Task: estimate the r2SCAN with spin–orbit coupling result for CaBiVO5 (P21/c).
Answer: spin-orbit-induced spin splitting in the valence band 0.00 meV, linear-in-k valence-band spin-splitting parameter 0.00 eV Å, energy separation of the spin-split conduction bands 0.00 meV and spin-splitting coefficient α for conduction electrons 0.00 eV Å

Q: What does r²SCAN give for MnCoAlSi (Pmmm, no. 47)?
A: The ε′(633 nm) is 4.4 and the imaginary permittivity ε″ at 633 nm is 15.

Task: estimate the r²SCAN result for Sr2IrAu3Ga4 (P-4m2, no. 115).
Answer: ratio of absorption cross-section to particle volume for a small sphere suspended in water at wavelengths of 400 to 700 nm 24 μm²/μm³ and ratio of absorption cross-section to particle volume for a small sphere suspended in water at wavelengths of 700 to 1350 nm 4.2 μm²/μm³

Q: What does r²SCAN give for Ca2CuAuN (P21/m)?
A: The formation enthalpy is -0.65 eV/atom.

Q: What does r2SCAN+rVV10 shifted to the HSE06 gap give for K2TlInBr4 (P2/m, no. 10)?
A: The refractive index nb at 589 nm is 1.98, the real part of the refractive index for E ∥ a at 589 nm is 1.98 and the index of refraction at 589 nm for light polarized perpendicular to the ab-plane is 2.00.

Task: estimate the r²SCAN result for CuInAl4S8 (R3m, no. 160).
Answer: r2SCAN band gap without spin-orbit coupling 1.32 eV

Task: estimate the r²SCAN result for Zr6C2N (P-31m).
Answer: average interband ε₂ between 800 and 2500 nm 21

Task: estimate the HSE06 result for Mn2IrO6 (Pnnm, no. 58).
Answer: calculated min. direct gap 0.73 eV

Task: estimate the r²SCAN result for indium metal (R-3m, no. 166).
Answer: electron occupation of the 5s subshell per indium atom 1.3, occupied In 5s band center relative to the Fermi level -4.45 eV, electron occupation of the 5p subshell per indium atom 1.7 and occupied In 5p band center relative to the Fermi level -3.63 eV

Q: What does HSE06 give for Ba2SrWO6 (R-3, no. 148)?
A: The calculated min. direct gap is 4.46 eV, the calculated band gap including spin-orbit coupling is 4.44 eV and the calculated spin-orbit-corrected direct band-gap energy is 4.44 eV.

Q: What does r²SCAN give for La2Ni3IrGe4 (P-4m2, no. 115)?
A: The electron occupation of the 5d subshell per iridium atom is 8.0, the occupied Ir 5d band center relative to the Fermi level is -3.08 eV, the electron occupation of the 4s subshell per germanium atom is 1.4, the occupied Ge 4s band center relative to the Fermi level is -9.04 eV, the electron occupation of the 4p subshell per germanium atom is 2.9 and the occupied Ge 4p band center relative to the Fermi level is -3.43 eV.

Q: What does r²SCAN give for NbWMoCr (F-43m, no. 216)?
A: The average Bader volume of Nb is 14.0 Å^3, the average Bader volume of W is 18.2 Å^3, the average Bader volume of Mo is 16.3 Å^3 and the average Bader volume of Cr is 12.2 Å^3.

Task: estimate the r²SCAN result for lanthanum hafnium oxynitride (I212121, no. 24).
Answer: C11 387 GPa, C12 119 GPa, C13 124 GPa, C22 319 GPa, C23 88.5 GPa and C33 315 GPa

Task: estimate the r²SCAN result for Sc5Pd2Pt (I4/mcm, no. 140).
Answer: principal component of the electric field gradient at the palladium site 13.7 ×10²¹ V/m², Pd quadrupolar asymmetry parameter ηQ 0.28, Pd NQCC (absolute value) 218 MHz and frequency of the uppermost Pd NQR line 64.5 MHz

Task: estimate the r2SCAN+U result for Ba2AgPuO6 (C2/m, no. 12).
Answer: electron occupation of the 5f subshell per plutonium atom 4.8, VBM-referenced center of mass of the occupied Pu 5f partial DOS -2.54 eV, electron occupation of the 2p subshell per oxygen atom 4.8 and VBM-referenced center of mass of the occupied O 2p partial DOS -2.84 eV

Task: estimate the r²SCAN result for Pd2Ga (Pnma).
Answer: unscreened Drude plasma energy 4.85 eV, smallest principal Drude plasma energy ħω_p 3.55 eV, plasmonic quality factor −ε1/ε2 at 633 nm 0.44, solar absorptivity of the opaque material 37 %, VLT (10 nm film) 27 % and hyperbolic window width 0.00 eV